Be₂H₆Mg in C2/c, (100)-oriented surface | DFT (r2SCAN) | ionization energy: 7.39 eV